DFT results

MnFe intermetallic (P4/mmm, no. 123) by MACE-MPA-0 (machine-learned potential) => softest optical mode frequency at q = 0 (negative if unstable) 78.92 cm^-1
MoPb2 intermetallic (P6222, no. 180) by MACE-MPA-0 (machine-learned potential) => softest optical mode frequency at q = 0 (negative if unstable) 40.98 cm^-1